| Formula | Symmetry | Case | Method | Remark | Result | experiment |
|---|---|---|---|---|---|---|
| MgZr9In2 | No. 123 | neutral hydrogen in an interstitial position (H_{i}), 24 atoms per supercell, pure elements as reference | DFT-HSE06 | doubtful: it includes the strain energy of another functional's geometry | formation enthalpy -1.01 eV | - |
| CsNaPH | P3m1 | (11-20) surface, 20.3 Å film | HISS | - | ionization energy 3.39 eV | - |
| AsNbO4 | No. 2 | 2D form, layer count 1 | r²SCAN+D3(BJ)-ATM | - | electron affinity 3.41 eV | - |
| Bi2IBr5 | P1 | - | PBEsol+D3 | doubtful | m_h* (harmonic average over directions) 1.512 m₀ | - |
| SrCaTe4 | No. 125 | - | r²SCAN0 | - | computed largest energy gap near the Fermi level 1.627 eV; computed HOMO-LUMO gap 1.627 eV | - |
| URuB4 | No. 65 | (010)-oriented surface, 14.0 Å thick | DFT-HSE06 | - | computed energy gap 0.00 eV | - |
| LaCu2 | No. 141 | (100)-oriented surface, 11.9 Å thick | r²SCAN+SOC | - | D(E) averaged from about 0.2 eV below to about 0.2 eV above E_F 0.574 states/eV per atom | - |
| CaMgY2O8 | No. 8 | - | MACE-MPA-0 (machine-learned potential) | - | formation energy per atom -2.46 eV atom⁻¹ | - |
| P | Amm2 | - | SG4 | - | computed largest energy gap near the Fermi level 0.735 eV; computed HOMO-LUMO gap 0.735 eV | P (black phosphorus): band gap = 0.3 eV (multilayer) |
| WO2 | No. 60 | - | SCAN | doubtful: it includes the strain energy of another functional's geometry | formation energy per atom -2.02 eV atom⁻¹ | WO2 (P21/c): formation enthalpy = -1.97 eV/atom (298 K) |
| Pb6S2Se3Te | P3m1 | - | DFT-HSE06 | - | computed largest energy gap near the Fermi level 0.873 eV; computed HOMO-LUMO gap 0.873 eV | - |
| EuHBr | No. 129 | sodium on the europium site (NaEu), Na doping level: 25% | DFT-PBEsol | - | a 4.011 Å; unit-cell parameter c 7.013 Å; ⟨d⟩ from the doped site to its 4 NNs 2.503 Å; lattice volume change on a per-atom basis -2.873 % | - |
| In3Se4 | No. 166 | - | r²SCAN+D4 | - | D(E) averaged from about 0.4 eV below to about 0.4 eV above E_F 0.194 states/eV per atom | - |
| Mg6Zn2SeS5Te2 | No. 42 | - | DFT-HSE06 | - | mass per unit volume 3.243 g/cc; mean nearest-neighbor separation 2.478 Å; a 8.213 Å; lattice constant b 8.309 Å; unit-cell parameter c 23.14 Å; mean separation ⟨d⟩ between selenium and its 4 closest neighbors 2.559 Å | - |
| Li9BiSb2 | No. 71 | (001)-oriented surface, 20.8 Å thick | LAK | doubtful: it includes the strain energy of another functional's geometry | γ_surf 0.49 J/m^2 | - |
| Ga5Al2N5As2 | Cm | - | DFT-HSE06 | - | computed energy gap 0.00 eV | - |
| RbCrSe2 | No. 164 | (11-20)-oriented surface, 7.6 Å thick | rSCAN | - | ionization energy 3.51 eV | - |
| In2SeS | No. 186 | 2D form, layer count 1 | MS-B86bl | - | computed smallest direct gap 2.073 eV | - |
| Sc3Ga | No. 221 | (111)-oriented surface, 10.0 Å thick | DFT-HSE06 | doubtful: it includes the strain energy of another functional's geometry | γ_surf 1.16 J/m^2 | - |
| A15 Nb3Ge | - | nickel on the niobium site (NiNb), 1 out of 24 | WC | - | D(E) averaged from about 0.4 eV below to about 0.4 eV above E_F 0.939 states/eV per atom | - |
| Ni2GaGe2 | No. 59 | (100)-oriented surface, 6.0 Å thick | r²SCAN+rVV10 | - | D(E) averaged from about 0.2 eV below to about 0.2 eV above E_F 0.446 states/eV per atom | - |
| Y2Ni6B | - | (111) thin film, about 9 Å thick, orientation given in the ordered crystal's axes, with lanthanum in place of the outermost yttrium | DFT-PBEsol | - | computed energy gap 0.00 eV | - |
| scheelite ScVO4 | - | bismuth on the scandium site (Bi_{Sc}), 1 out of 8 | DFT (LDA) | doubtful: it includes the strain energy of another functional's geometry | substitution energy 6.65 eV | - |
| Co3PtNi3 | No. 176 | (0001)-oriented surface, 10.2 Å thick | DFT-r2SCAN | - | γ_surf 2.05 J/m^2 | - |
| Mg2Hf2Ti | No. 139 | - | DFT-PBEsol | - | D(E) averaged from about 0.4 eV below to about 0.4 eV above E_F 0.747 states/eV per atom | - |
| YbCuAs2 | No. 129 | - | DFT-HSE06 | doubtful: it includes the strain energy of another functional's geometry | formation energy per atom -0.63 eV atom⁻¹ | - |
| Sc6Ge2PTe3 | No. 12 | neutral scandium vacancy defect (VSc) (site 1 of 2), 36 atoms per supercell, pure elements as reference | OFR2 | doubtful: it includes the strain energy of another functional's geometry | formation enthalpy 3.50 eV | - |
| alpha-TiCl3 | No. 148 | 2D form, 2-layer | rev-vdW-DF2 | - | computed energy gap 0.00 eV | - |
| trigonal LiNbO3 | - | palladium on the niobium site (PdNb), 1 out of 8 | B3PW91 | - | computed largest energy gap near the Fermi level 1.695 eV; cell spin magnetic moment 1 μ_B; maximum spin magnetic moment on a single atom 0.245 μ_B | undoped LiNbO3 (R3c): band gap = 4.0 eV (approximate) |
| TaRhSi | No. 62 | titanium on the tantalum site (TiTa), 1 out of 8 | r²SCAN+SOC | doubtful: the average over energy may be far from the value at the Fermi level itself, and can even change the other way | D(E) averaged from about 0.4 eV below to about 0.4 eV above E_F 0.379 states/eV per atom | - |
| V9Se8 | No. 1 | sulfur on the selenium site (S_{Se}) (site 2 of 8), 1 out of 16 | DFT-HSE06 | - | substitution energy -0.63 eV | - |
| Nb2IrAl3 | - | (10-10) thin film, slab thickness of about 9 Å, surface indexed in the ordered cell | DFT-PBEsol | - | D(E) averaged from about 0.2 eV below to about 0.2 eV above E_F 0.504 states/eV per atom | - |